Calculations on NaTlIn4 [Immm] with DFT (r2SCAN) yield a density of 7.11 g/cm³, an energy above competing phases of 28 meV/atom, a cohesive energy of 2.23 eV/atom and a states at Fermi level of 0.43 per eV per atom. With DFT (r2SCAN), we obtain for Zr9C [P6322] a density of 6.31 g/cm³, an energy above competing phases of 56 meV/atom, a cohesive energy of 6.05 eV/atom and a states at Fermi level of 0.85 per eV per atom. Calculations on NbMnC2 [R-3m] with DFT (r2SCAN) yield a density of 7.15 g/cm³, an energy above competing phases of 177 meV/atom, a cohesive energy of 6.39 eV/atom and a states at Fermi level of 0.35 per eV per atom. Calculations on LiZnIn3Bi4 [R3m] with r2SCAN+rVV10 yield a density of 7.13 g/cm³, an energy above competing phases of 24 meV/atom, a cohesive energy of 2.48 eV/atom and a states at Fermi level of 0.03 per eV per atom. With DFT (r2SCAN), we obtain for CaMnBeP2 [P3m1] a density of 3.10 g/cm³, an energy above competing phases of 57 meV/atom and a cohesive energy of 4.04 eV/atom. With DFT (r2SCAN), we obtain for Ge2TcO6 [P1] a density of 6.33 g/cm³, an energy above competing phases of 26 meV/atom and a cohesive energy of 5.19 eV/atom. Calculations on Ba4MnFeWSbO12 [P42mc] with DFT (r2SCAN) yield a density of 6.97 g/cm³, an energy above competing phases of 51 meV/atom and a cohesive energy of 5.56 eV/atom. With DFT (r2SCAN), we obtain for LaCuZrN2 [P-1] a density of 7.04 g/cm³, an energy above competing phases of 66 meV/atom, a cohesive energy of 5.96 eV/atom and a states at Fermi level of 0.23 per eV per atom.